Calculated properties

Formula & Symmetry & System & Functional & Result \\
\hline
wurtzite AlN & - & Ca_Al–Li_Al pair, charge 0, spin 1/2, about C1 symmetry, nucleus: N with 4 Al at 1.86 to 1.90 Å, 2.84 Å from the atom with the most spin & HSE06 hybrid DFT & isotropic hyperfine parameter A_iso of ¹⁴N 5.06 MHz; nitrogen-14 anisotropic hyperfine parameter (A∥ − a)/2 1.40 MHz; ¹⁴N nuclear quadrupole coupling constant 0.20 MHz; quadrupolar asymmetry parameter ηQ 0.47; N↑ − N↓ in the atom's Voronoi cell 0.025 electrons; s contribution to the site's PAW-sphere spin magnetisation 0.002 electrons \\
cubic BN & F4̄3m, No. 216 & C_N–V_B pair, charge -1, spin 1/2, about Cs symmetry, nucleus: N with 4 B at 1.55 to 1.59 Å, 2.48 Å from the atom with the most spin, mean of 2 alike & PBEsol on HSE06 geometries & isotropic hyperfine parameter A_iso of ¹⁴N 4.20 MHz; nitrogen-14 anisotropic hyperfine parameter (A∥ − a)/2 1.68 MHz; ¹⁴N nuclear quadrupole coupling constant 0.06 MHz; N↑ − N↓ in the atom's Voronoi cell 0.027 electrons \\
wurtzite GaN & - & Sc_Ga–V_Ga pair, charge -2, spin 1/2, about C1 symmetry, nucleus: N with 3 Ga at 1.92 to 1.93 Å, with the most spin & PBEsol on HSE06 geometries & isotropic hyperfine parameter A_iso of ¹⁴N 23.9 MHz; nitrogen-14 anisotropic hyperfine parameter (A∥ − a)/2 28.4 MHz; ¹⁴N nuclear quadrupole coupling constant 2.18 MHz; N↑ − N↓ in the atom's Voronoi cell 0.624 electrons \\